Q: What does r2SCAN+D4 give for Bi2Ge3Se6 in Cm?
A: The average volume per atom is 25.9 A^3/atom.

Q: What does r2SCAN give for Mn3Sb in P63/mmc?
A: The average volume per atom is 16.5 A^3/atom.